Computed values

Ba₂HgGe (No. 225) by r2SCAN+rVV10 -> shear modulus 22 GPa, Young's modulus 53 GPa
YAu₆In (No. 123) by PBE -> shear modulus 15.5 GPa, Young's modulus 44 GPa
V2CN (R3m) by r2SCAN -> shear modulus 205.4 GPa, Young's modulus 507 GPa
La₂RhAu (No. 38) by r2SCAN -> shear modulus 21 GPa, Young's modulus 56 GPa
Cs₂NiAs₂ (No. 63) by r2SCAN+rVV10 -> shear modulus 11 GPa, Young's modulus 30 GPa
Y₂MgCu₂ (No. 127) by PBE -> shear modulus 16 GPa, Young's modulus 43 GPa
bismuth vanadium tetraoxide (No. 11) by r2SCAN -> shear modulus 27 GPa, Young's modulus 65 GPa
Ta₂ZnAl₃ (No. 166) by r2SCAN -> shear modulus 120 GPa, Young's modulus 290 GPa
Th2(CN2)N2 (P-1) by r2SCAN+rVV10 -> shear modulus 50 GPa, Young's modulus 133 GPa
Y₃V₂N₆ (No. 139) by r2SCAN -> shear modulus 100.5 GPa, Young's modulus 257 GPa
Be₄Ni₂N₃ (No. 164) by PBE -> shear modulus 117 GPa, Young's modulus 290 GPa
MgNb₂B₅ (No. 63) by PBE -> shear modulus 197 GPa, Young's modulus 461 GPa
SrPdF₆ (No. 166) by r2SCAN -> shear modulus 25 GPa, Young's modulus 67 GPa
BaRuGe₄ (No. 140) by r2SCAN -> shear modulus 37 GPa, Young's modulus 94 GPa
NpCo₂Al (No. 225) by r2SCAN -> shear modulus 50.8 GPa, Young's modulus 134 GPa
Na3Ni11Co3O28 (P1) by r2SCAN+rVV10 -> shear modulus 36 GPa, Young's modulus 95 GPa